First-principles data

Ga2O3 in the amorphous phase, Ga atom (neighbours O at 1.85, 1.86, 1.89, 1.95 and 2.31 Å; nearest metal Ga at 2.96 Å; 2.68 Å from the defect) at interstitial H (charge 0; as unbonded H; nearest metals Ga at 2.4 Å, Ga at 2.4 Å, Ga at 2.5 Å, Ga at 2.7 Å and Ga at 3.0 Å) / DFT-r2SCAN (remark: a learned potential made the glass; this form is never the stable one in HSE06) / s contribution to the local spin moment in the PAW sphere -0.001 electrons / p-electron spin moment of the atom within its PAW sphere -0.002 electrons / d spin density integrated over the atom's PAW sphere 0.000 electrons
α-Al2O3, N at the O position next to C at the Al position, charge 0, C1 symmetry, local vibrational mode: the highest of 3, shared by the defect's C and N / DFT-r2SCAN (remark: its lab check passed, but had no case like this) / harmonic wavenumber 1506 cm^-1 / harmonic vibrational frequency with the defect's ¹⁴N replaced by ¹⁵N 1489 cm^-1 / ω_harm (¹²C → ¹³C at the defect's C) 1469 cm^-1
bare monoclinic ZrO2(-111), O atom (bonded to H and C, and to Zr of the surface) of intact adsorbed acetic acid, coverage 0.75 per nm² / PBEsol ΔSCF on r2SCAN+rVV10 geometries (remark: its lab check passed, but had no case like this; at best metastable, as a reacted form is lower) / O 1s core ionization energy (relative to the vacuum level of the surface with no adsorbate, calibrated using one experimental peak) 538.42 eV / O 1s relative binding energy (substrate line set to zero) 3.08 eV
the gas-phase dissociation CF3CF=CHF⁻ → CF3CFCH⁻ + F, parent molecule: (Z)-1,2,3,3,3-pentafluoropropene / ωB97M-V//ωB97X-D3(BJ) (remark: not checked against measurements; the ion is twisted about the double bond; the ion is at best metastable) / dissociation energy (T = 0 K) 2.89 eV
Cu (space group Fm-3m), free-standing 0.45 nm diameter [100] nanowire, 5 atoms per repeat / DFT-r2SCAN / density of states at the Fermi level 0.242 states/(eV atom)
La(C2H4O7P2)(H2O)5⁻ (aq), distorted dodecahedral, singlet, ligand bound by 3 phosphoryl O, protonated at alcohol O; ligand, in any protonation state: 1-hydroxyethane-1,1-diphosphonate / B3LYP-D4/C-PCM with no outer waters / shortest bond length from La to the ligand's phosphoryl O 2.479 Å / longest bond length from La to the ligand's phosphoryl O 2.617 Å / r_min(La–O_water) 2.634 Å / largest La–O_w bond distance 2.701 Å
PH on Al/Rh-terminated RhAl(110) / r2SCAN+rVV10//rev-vdW-DF2 (remark: the same calculation in rev-vdW-DF2 missed its lab check) / formation energy (reference species: PH3(g), H2(g)) -1.26 eV
C (space group #227), P at a substitutional site / DD-RSH-CAM (remark: a further charge may be stable; this method missed its lab check) / q_max (stable charge states) 1 e / lowest stable charge state 0.00 e
amorphous InGaZnO4 (cooled at 270 K/ps), O atom (bonded to 1 Ga and 2 Zn; 3.32 Å from the defect) at an O vacancy holding one H (charge +1; as H on metal; the missing O was bonded to 2 In and 2 Zn; nearest metals In at 1.9 Å, In at 2.4 Å, Zn at 2.8 Å, Zn at 2.8 Å and Zn at 3.0 Å) / HSE06 on r2SCAN geometries (remark: such values missed their lab check; a learned potential made the glass) / ¹⁷O quadrupole coupling constant (C_Q) 4.29 MHz
NiAl (space group #221), biaxial tension, ε_xx = ε_yy, σ_zz = 0, z ⊥ (110) / DFT-r2SCAN / interatomic distance of the most elongated Ni-Al neighbor pair at 10% applied biaxial strain 2.725 Å / interatomic distance of the most elongated Ni-Al neighbor pair at 12% applied biaxial strain 2.774 Å / interatomic distance of the most elongated Ni-Al neighbor pair at 13% applied biaxial strain 2.799 Å / interatomic distance of the most elongated Ni-Al neighbor pair at 14% applied biaxial strain 2.824 Å
gas-phase reaction SbH2Et → SbH3 + C2H4 / r2SCAN-D4//PBE0-D3(BJ) (remark: not checked against measurements) / reaction enthalpy at 298 K 106.3 kJ mol⁻¹
HCHO adsorbed on Mo/Si-terminated tetragonal MoSi2(110) / detailed balance with unit sticking on optB88-vdW//rev-vdW-DF2 (remark: the same calculation in rev-vdW-DF2 missed its lab check on binding energies) / log10 k_des (s⁻¹) at 200 °C -1.8 / log10 k_des (s⁻¹) at 300 °C 1.6 / log10 k_des (s⁻¹) at 400 °C 3.9